Within DFT (r2SCAN), orthorhombic Ag2GeO3 (silver metagermanate) (P2_12_12_1) is found to have a rigidity modulus of 17 GPa and a modulus of elasticity of 49 GPa.

Within r²SCAN+rVV10, rhombohedral CuSnPTe (R3m) is found to have a rigidity modulus of 22 GPa and a modulus of elasticity of 60 GPa.

Within DFT (r2SCAN), orthorhombic DyNiSi2 (Cmcm) is found to have a rigidity modulus of 74 GPa and a modulus of elasticity of 187 GPa.

Within DFT (r2SCAN), MgCd3Te4 (P-43m) is found to have a rigidity modulus of 14 GPa and a modulus of elasticity of 37 GPa.

Within DFT-PBEsol, tetragonal Nb8FeRh23 (P4/mmm) is found to have a rigidity modulus of 157 GPa and a modulus of elasticity of 396 GPa.

Co7Ni2 (P-31m) was studied in DFT-PBEsol, where its rigidity modulus equals 117 GPa and its modulus of elasticity equals 302 GPa.

Within DFT (r2SCAN), monoclinic InGa2As3 (Cc) is found to have a rigidity modulus of 40 GPa and a modulus of elasticity of 100 GPa.

Within r²SCAN+rVV10, CrB-type YGe is found to have a rigidity modulus of 62 GPa and a modulus of elasticity of 150 GPa.

monoclinic Sn3SbTe6 (P2_1/m) was studied in r²SCAN+rVV10, where its rigidity modulus equals 10 GPa and its modulus of elasticity equals 27 GPa.

Mg3Fe4V6O24 (P-1) was studied in DFT (r2SCAN), where its rigidity modulus equals 46 GPa and its modulus of elasticity equals 118 GPa.

Within DFT (r2SCAN), trigonal PbCd2Cl6 (P-31m) is found to have a rigidity modulus of 12 GPa and a modulus of elasticity of 32 GPa.

hexagonal Hf3Ru3GeSb2 (P-62m) was studied in DFT (r2SCAN), where its rigidity modulus equals 71 GPa and its modulus of elasticity equals 188 GPa.